Compound, Space group, System, Functional, Average DOS within approximately ±0.4 eV of the Fermi level [states/eV per atom]
Nb3Au, Pm-3n, "substitutional La impurity at the Nb site (LaNb), 16.7% La-doped", r2SCAN+SOC, 0.908